dielectric-dependent PBE0 run on amorphous P2O5 on Si3Ge (remark: a learned potential made the glass; this method failed its lab check) finished: calculated band gap of the dielectric = 8.908 eV
dielectric-dependent PBE0 run on 4H-SiC/a-Y0.6P0.4O1.9 interface (remark: a learned potential made the glass) finished: calculated band gap of the dielectric = 7.459 eV